DFT results

According to DFT-r2SCAN, Ga2Fe6B (space group P4/mmm) has a density of 7.63 g cm⁻³, a crystal binding energy relative to isolated atoms of 4.45 eV per atom and a total DOS at the Fermi energy of 0.606 per eV per atom.
At the DFT-r2SCAN level, MgZrF6 (space group Fm-3m) shows a density of 3.01 g cm⁻³, a decomposition energy (negative if stable) of -2 meV atom⁻¹ and a crystal binding energy relative to isolated atoms of 5.54 eV per atom.
According to DFT-r2SCAN, Pt2Ni3B2 (space group C2/m) has a density of 13.32 g cm⁻³, a decomposition energy (negative if stable) of 35 meV atom⁻¹, a crystal binding energy relative to isolated atoms of 5.60 eV per atom and a total DOS at the Fermi energy of 0.42 per eV per atom.
At the DFT-r2SCAN level, Zn4Cu4Sr3 (space group C2/m) (no spin) shows a density of 5.56 g cm⁻³, a crystal binding energy relative to isolated atoms of 2.55 eV per atom and a total DOS at the Fermi energy of 0.516 per eV per atom.
At the DFT-r2SCAN level, Al2NbTi3C2 (space group P3m1) shows a density of 4.66 g cm⁻³, a decomposition energy (negative if stable) of 7 meV atom⁻¹, a crystal binding energy relative to isolated atoms of 6.12 eV per atom and a total DOS at the Fermi energy of 0.33 per eV per atom.
According to DFT-r2SCAN, CuIn2PS2 (space group I-4m2) has a density of 4.74 g cm⁻³, a decomposition energy (negative if stable) of 16 meV atom⁻¹ and a crystal binding energy relative to isolated atoms of 3.53 eV per atom.
According to DFT-r2SCAN, Sc2GeSe (space group I41/amd) has a density of 4.83 g cm⁻³, a decomposition energy (negative if stable) of -5 meV atom⁻¹, a crystal binding energy relative to isolated atoms of 5.05 eV per atom and a total DOS at the Fermi energy of 0.14 per eV per atom.
According to r²SCAN+rVV10, Rh6NaSb4 (space group P-6m2) has a density of 9.60 g cm⁻³, a decomposition energy (negative if stable) of -19 meV atom⁻¹, a crystal binding energy relative to isolated atoms of 4.78 eV per atom and a total DOS at the Fermi energy of 0.51 per eV per atom.
At the r²SCAN+rVV10 level, Ag2HgGeS4 (space group Pc) shows a density of 5.63 g cm⁻³, a decomposition energy (negative if stable) of -6 meV atom⁻¹ and a crystal binding energy relative to isolated atoms of 3.22 eV per atom. Experiment gives Ag2HgGeS4 (orthorhombic) a density of 5.629 g/cm³ (calculated from X-ray cell).
At the DFT-r2SCAN level, Zr2TaC2 (space group P-3m1) shows a density of 8.82 g cm⁻³, a decomposition energy (negative if stable) of 106 meV atom⁻¹, a crystal binding energy relative to isolated atoms of 7.67 eV per atom and a total DOS at the Fermi energy of 0.51 per eV per atom.
At the r²SCAN+rVV10 level, Al2InP3 (space group Cc) shows a density of 3.30 g cm⁻³, a decomposition energy (negative if stable) of 3 meV atom⁻¹ and a crystal binding energy relative to isolated atoms of 4.06 eV per atom.
At the DFT-r2SCAN level, ordered GdI0.5Cl2.5 (space group Pm) shows a density of 4.43 g cm⁻³, a decomposition energy (negative if stable) of 21 meV atom⁻¹ and a crystal binding energy relative to isolated atoms of 4.39 eV per atom.